According to optB88-vdW//rev-vdW-DF2, the reaction BC* → B* + C* on Si-terminated C54-TiSi2(111) (remark: the same calculation in rev-vdW-DF2 missed its lab check; the saddle has no imaginary mode on a rigid slab; the surface itself rearranges) has a reaction barrier measured from the adsorbed reactant of 1.65 eV.
At the scalar-relativistic LDA level, the lutetium–iridium neutral-atom pair in isolation (lowest-energy electronic solution found, vs. two non-interacting atoms) (remark: not checked against measurements; lacks spin-orbit coupling, which matters here) shows an interatomic potential energy U(r) at r = 1.1 Å of 155.0 eV, an interatomic potential energy U(r) at r = 1.2 Å of 91.43 eV, an interatomic potential energy U(r) at r = 1.3 Å of 52.68 eV, an interatomic potential energy U(r) at r = 1.4 Å of 28.78 eV, an interatomic potential energy U(r) at r = 1.5 Å of 14.00 eV and an interatomic potential energy U(r) at r = 1.6 Å of 4.917 eV.